DFT results

At the r2SCAN on HSE06 geometries level, a complex of a vacant indium site and nitrogen incorporated on the oxygen sublattice in c-In2O3 (charge +1, spin 1/2, on the In site with 6 O at a mean 2.19 Å, about C1 symmetry, nucleus: In with 6 O at 2.12 to 2.30 Å, 3.04 Å from the atom with the most spin) (remark: this charge is never the stable one) shows a quadrupole coupling eQVzz/h of ¹¹⁵In of 182 MHz and a net spin on the atom (in its Voronoi cell) of 0.009 electrons.